{"compound": "rhombohedral TlGaSeTe", "space_group": "R3m", "method": "PET-OMAD-S+D3(BJ) (machine-learned potential)", "Voigt–Reuss–Hill shear modulus [GPa]": 19.81, "Hill Young's modulus EH [GPa]": 50.36, "elastic stiffness constant C11 [GPa]": 67.57, "elastic stiffness constant C12 [GPa]": 25.42, "elastic stiffness constant C13 [GPa]": 20.29, "elastic stiffness constant C33 [GPa]": 63.67}
{"compound": "tetragonal Hf₂Si₂SeS", "space_group": "P4mm", "method": "PBE", "remark": "doubtful", "Voigt–Reuss–Hill shear modulus [GPa]": 75.60, "Hill Young's modulus EH [GPa]": 184.9, "elastic stiffness constant C11 [GPa]": 245.7, "elastic stiffness constant C12 [GPa]": 69.57, "elastic stiffness constant C13 [GPa]": 82.28, "elastic stiffness constant C33 [GPa]": 111.2}